DFT results

RbFeBr4 (space group P4/mmm)
functional: PBEsol
net magnetization: 0.00 μB per atom

RuCrN2 (space group P3m1)
functional: LDA
net magnetization: 0.52 μB per atom

Pt3Ni3Al2 (space group Pmmm), (001) biaxial strain, ε = +0.8%
functional: PBE
net magnetization: 0.17 μB per atom

Bi2FeAlO6 (space group R3), -1.2% axial strain in the [1-100] direction
functional: HSE06
remark: not the ground state
net magnetization: 0.50 μB per atom